Task: estimate the rev-vdW-DF2 result for Lu2MnGeTe5 in No. 156.
Answer: formation energy -0.71 eV per atom

Task: estimate the r2SCAN result for PbSi5N8 in No. 6 (remark: doubtful: it includes the strain energy of another functional's geometry).
Answer: formation energy -0.74 eV per atom

Task: estimate the PET-OMat-S (machine-learned potential) result for Co8BN in No. 111.
Answer: formation energy 0.37 eV per atom

Task: estimate the MACE-MPA-0 (machine-learned potential) result for SnSi5C6 in No. 156.
Answer: formation energy -0.03 eV per atom

Q: What does PBEsol give for Pt3PdGe2Si2 in No. 6?
A: The formation energy is -0.61 eV per atom.

Q: What does PBE+D3(BJ) give for ordered SbInSe1.5Te1.5 in No. 6?
A: The formation energy is -0.21 eV per atom.

Task: estimate the PET-MAD-S 1.6 (machine-learned potential) result for ordered Ga0.75Al0.25As in No. 156.
Answer: formation energy -0.47 eV per atom

Task: estimate the rSCAN result for TiTaSi2 in Pmm2 (remark: doubtful: it includes the strain energy of another functional's geometry).
Answer: formation energy -0.38 eV per atom

Task: estimate the SevenNet-0 (machine-learned potential) result for monoclinic zirconia in No. 14.
Answer: formation energy -3.38 eV per atom
Measurements on it find a formation enthalpy of -1080 kJ/mol (monoclinic, 298 K).

Task: estimate the PBEsol result for Hf2TaC2N in No. 164.
Answer: formation energy -1.29 eV per atom

Task: estimate the PBE result for CuAuSn8 in No. 21.
Answer: formation energy 0.02 eV per atom

Q: What does WC give for ordered Hf1.5Ti1.5C2 in No. 156?
A: The formation energy is -0.79 eV per atom.

Q: What does PBE give for CaRu2Ge2 in No. 139?
A: The formation energy is -0.49 eV per atom.

Task: estimate the rev-vdW-DF2 result for CrPtTe4 in No. 10.
Answer: formation energy -0.24 eV per atom

Task: estimate the LDA result for TaWMo2Se8 in No. 187 (remark: doubtful: it includes the strain energy of another functional's geometry).
Answer: formation energy -0.71 eV per atom

Task: estimate the PET-OMat-S (machine-learned potential) result for ordered TaW1.5Mo0.5C3 in No. 8.
Answer: formation energy -0.22 eV per atom